DFT results

| Compound | Symmetry | Functional | Remark | Result |
|---|---|---|---|---|
| Sr2Pt3InSi4 | P-4m2, No. 115 | DFT-r2SCAN | - | total DOS at the Fermi energy calculated with SOC 0.36 per eV per atom |
| Sc5PtZn4 | P4/mmm, No. 123 | DFT-r2SCAN | - | average volume per atom 18.3 Å³/atom |
| YFeSn3 | Amm2, No. 38 | DFT-r2SCAN | - | highest spin moment in any atom-centred sphere 2.58 μ_B |
| Sn3Te2Se | Immm, No. 71 | r2SCAN+rVV10 | - | abs. cross section per particle volume (small sphere in water, 400–700 nm) 8.5 μm²/μm³; abs. cross section per particle volume (small sphere in water, 700–1350 nm) 1.9 μm²/μm³ |
| YPSe3S | P-1 | r2SCAN+rVV10 | - | C24 -1.4 GPa; C25 0.9 GPa; C26 -2.6 GPa; C34 3.6 GPa; C35 0.1 GPa; C36 0.3 GPa |
| CaRhAs2 | P4/nmm, No. 129 | DFT-r2SCAN | - | CIELAB lightness L* 77; a* (CIELAB colour) -6; CIELAB b* 4; C* (CIELAB color) 7 |
| Ca2AgZn4Al3 | P-4m2 | DFT-r2SCAN | - | CIELAB lightness L* 80; a* (CIELAB colour) 9; CIELAB b* 4; C* (CIELAB color) 10 |
| Ta2MoZn | P4/mmm, No. 123 | DFT-r2SCAN | - | reflectance (λ = 450 nm) 51 %; reflectance (λ = 550 nm) 55 %; reflectance (λ = 633 nm) 59 %; reflectance (λ = 650 nm) 59 % |
| Ag2Sc2USe6 | C2/m | r2SCAN+rVV10 | - | net magnetization 0.00 μB per atom |
| SrHfWO6 | P-31c, No. 163 | r2SCAN shifted to the HSE06 gap | - | n(E ⊥ c) at 589 nm 2.06; refractive index along the c axis at 589 nm 1.95 |
| Sc2Zr3TaN6 | C2/m, No. 12 | DFT-r2SCAN | - | real part ε1 of the complex permittivity for 633 nm light -12; imaginary part of the relative permittivity at 633 nm 2.4 |
| HoPtIn | P-62m, No. 189 | DFT-r2SCAN | - | ρ × λ (worst axis) 23.2 ×10⁻¹⁶ Ω m² |
| Ce3CmZr4O14 | R-3m, No. 166 | r2SCAN+U | - | Ce 5d electron count per atom (filled states) 1.1; Ce 5d-band center vs. VBM (occupied states) -5.00 eV; Ce 4f electron count per atom (filled states) 1.2; Ce 4f-band center vs. VBM (occupied states) -0.40 eV; number of electrons in occupied 6d states per curium atom 1.1; center of gravity of occupied Cm 6d states relative to the valence band edge Ev -4.99 eV |
| La2IrGa10 | I4/mmm, No. 139 | DFT-r2SCAN | - | La 5d electron count per atom (filled states) 2.1; occupied La 5d band centre relative to EF -2.69 eV; La 4f electron count per atom (filled states) 0.2; occupied La 4f band centre relative to EF -1.33 eV; Ir 5d electron count per atom (filled states) 8.1; occupied Ir 5d band centre relative to EF -2.84 eV |
| Pd4Au3Ga2 | C2/m, No. 12 | DFT-r2SCAN | - | average Bader volume of Pd 16.0 Å^3; average Bader volume of Au 18.1 Å^3; average Bader volume of Ga 12.1 Å^3 |
| C14H19NO2 | P2_1, No. 4 | r2SCAN+rVV10 | - | heat of formation -0.19 eV per atom |
| Na4Ce3PaSe8 | R-3m | r2SCAN+rVV10 | - | unscreened plasma frequency 0.76 eV; rms electron group velocity at EF 1.24 ×10⁵ m/s; electrical resistivity times electron MFP 122 ×10⁻¹⁶ Ω m²; minimum plasma frequency 0.73 eV; maximum Drude plasma frequency 0.83 eV; ρλ product along the best axis 122 ×10⁻¹⁶ Ω m² |
| Rh4Ir4Pt | I4/mmm, No. 139 | DFT-r2SCAN | - | Rh-4d N(EF) per eV per Rh atom 1.16; Ir-5d N(EF) per eV per Ir atom 1.15; Pt-5d N(EF) per eV per Pt atom 0.65 |
| C10H11NO3S | P-1, No. 2 | DFT-HSE06 | - | computed lowest direct bandgap 3.54 eV; computed electronic band gap Eg with SOC included 3.46 eV |
| VCr3 | Fm-3m, No. 225 | DFT-r2SCAN | - | average net Bader charge per V atom 0.48 e; average net Bader charge per Cr atom -0.16 e |
| HoIrSi3 | I4mm, No. 107 | DFT-r2SCAN | - | imaginary part of the dielectric constant due to interband transitions at 0.5 eV 26; imaginary part of the dielectric constant due to interband transitions at 0.75 eV 26; imaginary part of the dielectric constant due to interband transitions at 1 eV 35; imaginary part of the dielectric constant due to interband transitions at 1.25 eV 24; imaginary part of the dielectric constant due to interband transitions at 1.5 eV 24; imaginary part of the dielectric constant due to interband transitions at 2 eV 24 |
| K4PbO4 | P-1, No. 2 | DFT-r2SCAN | - | bulk modulus K 36 GPa |
| BaGa2Po4 | I422, No. 97 | r2SCAN+rVV10 | - | E_hull 6 meV per atom; cohesive energy 3.28 eV per atom; density ρ 7.12 g/cm3; ΔHf (incl. SOC) -0.607 eV per atom |
| Y3Cu2Si4 | C2/m | DFT-r2SCAN | - | Y 4d electron count per atom (filled states) 2.2; occupied Y 4d band centre relative to EF -2.47 eV; Cu 3d electron count per atom (filled states) 9.7; occupied Cu 3d band centre relative to EF -3.79 eV; Si 3p electron count per atom (filled states) 3.2; occupied Si 3p band centre relative to EF -3.19 eV |
| K2BaHg2Se4 | C2/m, No. 12 | r2SCAN+rVV10 | - | energy separation between the two highest valence bands 0.09 eV |
| ScPtGaGe | Amm2 | DFT-r2SCAN | - | imaginary part of the dielectric constant due to interband transitions at 3 eV 16; imaginary part of the dielectric constant due to interband transitions at 5 eV 9.9 |
| Ti2FeRh2CuAl2 | P-4m2 | DFT-r2SCAN | - | Al quadrupolar coupling magnitude 1.66 MHz; max. NQR freq. (Al) 0.439 MHz |
| SrIrAl4 | Cmcm, No. 63 | DFT-r2SCAN | - | computed electronic band gap Eg with SOC included 0.00 eV |
| Mg3AsN | R-3c, No. 167 | DFT-r2SCAN | - | average volume per atom 14.9 Å³/atom |
| Nb4MnSi | P4/mcc, No. 124 | DFT-r2SCAN | - | bulk modulus K 179 GPa |
| TaNb6Pt | Pm-3, No. 200 | DFT-r2SCAN | metallic, and in good metals electrons carry most of the heat | Pugh ratio (K/G) 2.72; speed of longitudinal sound waves 5.23 km s⁻¹; speed of sound (transverse waves) 2.60 km s⁻¹; average acoustic velocity 2.91 km s⁻¹; Debye temperature 332 K; minimum lattice thermal conductivity κ_min 0.85 W/m·K |
| Ba3P2O2S6 | P-3m1, No. 164 | r2SCAN+SOC | - | electronic band gap at the r2SCAN+SOC level 2.41 eV |